Calculated properties

We ran r²SCAN+rVV10 on Ba3B2N4 (P212121) and found that its crystal density is 4.74 g/cm^3, its energy above the convex hull of competing phases is -127 meV/atom and its cohesive energy Ec is 5.54 eV/atom.